First-principles data

Within r2SCAN meta-GGA, the (110) surface of TlPS3 [Immm] (20.5 Å film) is found to have a surface energy of 0.08 J/m².